Computed values

TaW7N8 (tantalum tungsten nitride) (space group Fmm2, No. 42) / DFT (PBE) (remark: doubtful: it includes the strain energy of another functional's geometry) / E_f -0.22 eV atom⁻¹
HfZrWN3 (hafnium zirconium tungsten nitride) (space group P3m1, No. 156) / RPBE / E_f -0.92 eV atom⁻¹
germanium carbide (space group Imm2, No. 44) / rev-vdW-DF2 / E_f 0.76 eV atom⁻¹
D022 Ni3Ta (space group I4/mmm, No. 139) / SevenNet-l3i5 (machine-learned potential) / E_f -0.38 eV atom⁻¹